r²SCAN+rVV10 run on adsorbate-free Cu(111), O atom (bonded to C and Si; one of 2 alike) of intact adsorbed Si(OMe)4, surface coverage 1.14 nm⁻² finished: bond length O-C = 1.43 Å, bond length O-Si = 1.62 Å, height above the adsorbate-free surface's top heavy atom = 4.3 Å
LAK on r²SCAN geometries run on amorphous multicomponent oxide with In, Ga and Zn cations in a mole ratio of 2:1:3, Zn atom (bonded to 4 O; 2.27 Å from the defect) at interstitial H (charge +1; as a hydroxyl; nearest metals Zn at 2.3 Å, Zn at 2.5 Å, Zn at 2.5 Å, Zn at 2.6 Å and Ga at 2.8 Å) (remark: such values missed their lab check; a learned potential made the glass; the sign means little, as η is near 1) finished: quadrupole coupling C_Q of ⁶⁷Zn = 26.1 MHz
r²SCAN ΔSCF run on amorphous In-Ga-Zn oxide (In:Ga:Zn = 2:3:1), random atom, defect-free (remark: not checked against measurements; a learned potential made the glass) finished: core-level O 1s binding-energy shift (relative to its element's mean in the defect-free film, mean over the 3 sites where it's bonded to 1 In, 1 Ga and 1 Zn) = 0.09 eV, core-level Zn 2p binding-energy shift (relative to its element's mean in the defect-free film, mean over 16 sites) = 0.11 eV, core-level Zn 2p binding-energy shift (relative to its element's mean in the defect-free film, lowest of 16 sites) = -0.20 eV, core-level Zn 2p binding-energy shift (relative to its element's mean in the defect-free film, highest of 16 sites) = 0.41 eV, scatter (1σ) of the core-level Zn 2p binding-energy shift (over 16 sites) = 0.16 eV, core-level Zn 2p binding-energy shift (relative to its element's mean in the defect-free film, mean over the 12 sites where it's bonded to 4 O) = 0.11 eV
HISS run on an O vacancy with added 2 H near the interface of amorphous HfO2 on amorphous SiO2 (model 2), 0.3 Å into the amorphous HfO2 from interface 1 (remark: one site in one model; a lower structure may be missing; includes a wider rearrangement of the stack; its depth differs with its charge; not checked against measurements) finished: binding energy (positive if bound) relative to 2 free H atoms (charge +2 before and after) = 4.78 eV
transition-state theory on RPBE with r²SCAN+rVV10's prefactor run on Ti/Al(111) (single adatom, B step, triangular microfacet) (remark: the same calculation in r2SCAN+rVV10 missed its lab check on barriers; the adatom is metastable, as it's lower once it enters or rearranges the surface; functionals disagree on its spin; the prefactor is assumed, and may be tenfold off) finished: rate per path of hopping along the step's foot (25 °C) = 1.5e+09 s⁻¹, rate per path of hopping along the step's foot (100 °C) = 6.9e+09 s⁻¹, rate per path of hopping along the step's foot (250 °C) = 3.9e+10 s⁻¹, rate per path of hopping along the step's foot (400 °C) = 1e+11 s⁻¹
PBEsol on HSE06 geometries run on monoclinic hafnium(IV) oxide (space group P21/c), Ba substituting for Hf, charge -1, spin 1/2, about C1 symmetry, nucleus: Ba with 8 O at 2.38 to 3.27 Å, part of the defect, 4.43 Å from the atom with the most spin (remark: this charge is never the stable one; the isotropic part lacks core polarization) finished: isotropic ¹³⁷Ba hyperfine coupling a = 80.7 MHz, axial ¹³⁷Ba hyperfine coupling b (A∥ = a + 2b) = 33.6 MHz
r²SCAN ΔSCF on r²SCAN+rVV10 geometries run on amorphous Ta2O5 with 4.7 OH per nm², C atom (in C6H16HfN2; bonded to 2 H, N and C; one of 2 alike) of the adsorbed product of the step O-H* + O-Hf(NEtMe)3* → (O)2Hf(NEtMe)2* + HNEtMe (earlier: Hf(NEtMe)4 binds at O-H and loses NEtMe as HNEtMe), coverage 0.79 per nm² (remark: its lab check passed, but had no case like this; one small patch, and a learned potential made the glass; the surface is metastable, as it has a lower form; the product may have lower forms) finished: core-level C 1s binding energy (from the vacuum level of the adsorbate-free surface, calibrated to one measured line) = 290.37 eV
DFT-r2SCAN run on RuAl (space group Pm-3m), Bi on Al's site (remark: not checked against measurements) finished: solution energy (against bulk Bi and bulk Al) = 3.01 eV
r²SCAN ΔSCF on HSE06 geometries run on a-HfO2/a-In2O3 stack, added N atom (bonded to 1 In at 2.07 Å and 3 Hf at 2.12 to 2.25 Å; 1.5 Å into the amorphous HfO2 from the interface) at an O vacancy with 2 N in place of 2 O beside it (charge +3; spin moment 1 μB; 1.0 Å into the amorphous In2O3 from the interface) in a stack (remark: atoms' shifts narrowly missed their lab check; one small model of the interface; the mean of any spin-split line; includes a wider rearrangement of the stack; an unsure alignment; atoms move off their sites; the defect has rebonded away from its first site) finished: core-level N 1s binding energy (from the valence band maximum of amorphous In2O3, calibrated to one measured line) = 394.34 eV
HISS run on wurtzite zinc monoxide, Ni substituting for Zn, spin-polarized, total moment 3 μB at charge state +1 and 2 μB at charge state 0 (remark: such barriers missed their lab check, and real ones can be far lower) finished: Marcus capture barrier (electron capture at charge +1) = 0.39 eV, classical capture barrier from the configuration-coordinate curves (hole capture at charge 0) = 0.00 eV, Marcus capture barrier (hole capture at charge 0) = 0.00 eV
ωB97X-D3(BJ) run on reactant complex (RC) for Ta(CH3)3Cl2 + CH3C(O)OH → Ta(CH3C(O)O)(CH3)2Cl2 + CH4 (protolysis, gas phase), multiplicity: singlet finished: Ta-C distance (bond that the reaction breaks) = 2.17 Å, Ta-C Mayer bond order (bond that the reaction breaks) = 1.10, H-O distance (bond that the reaction breaks) = 0.99 Å, H-O Mayer bond order (bond that the reaction breaks) = 0.90, Ta-O distance (bond that the reaction forms) = 2.42 Å, Ta-O Mayer bond order (bond that the reaction forms) = 0.25
B2GP-PLYP-D3(BJ)//ωB97X-D3(BJ) run on gas-phase ion-pair formation e⁻ + MoCl2(NMe2) → MoCl2⁻ + NMe2⁺ (rearranged) + e⁻ (remark: not checked against measurements) finished: thermochemical threshold energy at 0 K = 6.92 eV
DFT-r2SCAN run on Si diffusion along the coincidence interface of Cu(111) with N-terminated TiN(111), matched at 4:3 surface cells, rotated by 30°, TiN strained by -2.4% and -2.4% (remark: this method missed its lab check; an idealized interface) finished: segregation energy from its most stable site in bulk Cu (negative if bound) = -0.25 eV
r²SCAN + T-matrix run on sapphire (aluminum(III) oxide), Bi substituting for Al, zero net charge (remark: not checked against measurements) finished: lowest resonant phonon-scattering frequency (sharp or broad, from the scattering phase shifts) = 2.9 THz
r²SCAN+rVV10 run on Mo(110), with half a layer of O in threefold hollows (2×1), band of the N-H stretch of NH bonded to two Mo and N (one mode per cell) at the reacting site after the step N2H4 → NHNH2* + H* (N2H4 dissociates at a bond to H), 1.1 nm² cell (remark: the product may have lower forms) finished: mean length of the stretching bonds = 1.021 Å, Cartesian force constant between the bond's two atoms (along the bond) = 38.6 eV/Å²
DD-PBE0 run on oxygen interstitial defect in amorphous In-Ga-Zn oxide of metal composition In:Ga:Zn = 1:1:4, site that relaxes to a peroxide ion in charge state 0, with one O bonded to Zn at 2.00 Å and In at 2.20 Å and the second O to two Zn at 1.97 and 1.99 Å, E_F = E_CBM, μ referenced to ½O2 (remark: a learned potential made the glass; not checked against measurements, and a related check on crystals missed; a single hole may be bound too weakly; one site in one model; includes a lasting rearrangement of the glass; a lower form of another sort isn't counted) finished: formation energy (charge -1) = -0.36 eV